Computed values

Within RPBE, As substituting for Si at the (211) twin boundary in C11b MoSi2 (one solute atom per 0.85 nm²) (remark: not checked against measurements) is found to have a min E_seg vs. substitutional solute in bulk MoSi2 (E_seg < 0: segregation favored) of -0.57 eV.